Computed values

When triclinic HgTl<sub>4</sub>S<sub>2</sub> (P-1) is calculated with r²SCAN+SOC, the m<sub>h</sub>* (harmonic average over directions) is 0.378 m_0.
We ran optPBE-vdW on the (110) tetragonal HfTiMoNi surface (P4mm) (9.0 Å thick film) and found that its E<sub>vac</sub> − E<sub>F</sub> is 4.35 eV.
When neutral v<sub>Ir</sub> in tetragonal Sc<sub>2</sub>IrPd<sub>3</sub>Si<sub>4</sub> (P-4m2) (40-atom cell, chemical potentials of the pure elements) is calculated with r²SCAN+SOC (remark: doubtful: it includes the strain energy of another functional's geometry), the formation energy E<sub>f</sub> is 2.54 eV.
We ran DFT (r2SCAN) on As<sub>Si</sub> (6-fold site) in hexagonal Pt<sub>2</sub>Si<sub>3</sub> (P6<sub>3</sub>/mmc) (site fraction 1/24) and found that its energy of substitution is 0.56 eV.